First-principles data

| compound | symmetry | case | method | vacuum work function [eV] |
|---|---|---|---|---|
| In8Te (01-13) | P-3m1 | - | r2SCAN+rVV10 | 4.15 |
| Ta17Zn5 | P2/m | (001) surface | PBEsol | 4.47 |
| Ti6NbV7S26 | P-3 | (0001) surface | r²SCAN | 5.48 |
| Rh2ZrSn | I4/mmm | (112) surface | r²SCAN | 4.05 |
| SnNiLi (001) | Pnma | no spin | r²SCAN | 2.79 |
| In2PtSc3 (10-12) | P-3m1 | - | r²SCAN | 4.11 |
| MoNbTe3I (100) | C2/m | - | r2SCAN+rVV10 | 4.85 |
| BeTbP (11-24) | P63/mmc | - | r²SCAN | 3.33 |